DFT results

TASK gives oxygen vacancy near the a-SiO$_{2}$/a-InGaZnO$_{4}$ interface (model 2) (2.1 Å into the amorphous InGaZnO4 from interface 2) (remark: one site in one model; a metastable level in HSE06; the glass itself may hold the carrier; the same calculation in HSE06 missed its lab check) a trap energy E$_{T}$ − E$_{V}$ for the +1/0 transition, with respect to the a-InGaZnO$_{4}$ valence band of 1.66 eV.